Calculated properties

step in which adsorbed WO2Cl2 and adsorbed Zn react to give adsorbed WO2Cl and adsorbed ZnCl on W(110) / rev-vdW-DF2 (remark: this method missed its lab check; a pose with a barely broken bond is lower; only an estimate, as no saddle converged) / E_act vs. separately adsorbed reactants 0.23 eV
reaction Ru(C6H6)* + O* → Ru(cyclo[CCHCHCHCHCH])* + OH* on Ru(10-11) / optB88-vdW//rev-vdW-DF2 (remark: the same calculation in rev-vdW-DF2 missed its lab check) / E_act vs. separately adsorbed reactants 1.58 eV